diffusion of the interstitial N along the Σ3 (112)[1-10] symmetric tilt grain boundary in CsCl-type RuAl / RPBE (remark: not checked against measurements) / defect formation energy at the boundary minus that of the same defect in bulk RuAl: -0.96 eV